First-principles data

- Ge(100)-(2×1)-H with singly H-terminated dimer atoms, reaction Ge-H* + ZrCl4 → Ge-ZrCl3* + HCl (ligand exchange on a hydrogen-ended surface), 1.28 nm² simulation cell: transition-state theory on HSE06-D3(BJ)//r2SCAN+rVV10 (remark: not checked against measurements; the products lie above the transition state) log10 of the rate of crossing the barrier in s⁻¹ (from the gas at 1 Torr, per free site, 100 °C) -6.6, log10 of the rate of crossing the barrier in s⁻¹ (from the gas at 1 Torr, per free site, 200 °C) -4.8, log10 of the rate of crossing the barrier in s⁻¹ (from the gas at 1 Torr, per free site, 300 °C) -3.6, log10 of the rate of crossing the barrier in s⁻¹ (from the gas at 1 Torr, per free site, 400 °C) -2.8, log10 of the rate constant of crossing the barrier in s⁻¹ (from the adsorbed state, 100 °C) -5.3, log10 of the rate constant of crossing the barrier in s⁻¹ (from the adsorbed state, 200 °C) -1.4